Simulation summary

Compound & Symmetry & Functional & Result \\
\hline
ordered Mg$_{0.8}$Zn$_{0.2}$Se & R3m & AMSET without the carriers' screening of phonons (r²SCAN's bands fitted to HSE06's, with spin-orbit coupling) & μ$_{h}$ (AMSET, 900 K) 2 cm²/Vs; (S²σ)_max for hole doping (AMSET, T = 900 K) 3.7 μW/(cm K²); thermoelectric power from AMSET for 10¹⁹ holes/cm³ at 900 K 465 uV/K; dimensionless figure of merit at 900 K, optimized over hole concentration, for an assumed phonon thermal conductivity 0.24; hole drift mobility along the second-best axis at T = 900 K from AMSET 3 cm²/Vs; 1/τ$_{POP}$ (holes, pure crystal, 900 K) 406.6 per ps \\
Sr$_{3}$WN$_{3}$ & P6$_{3}$/m & r2SCAN & ρ 5.57 g/cc; cohesive energy of the solid 4.93 eV/atom; DOS at E$_{F}$ 0.12 per eV per atom \\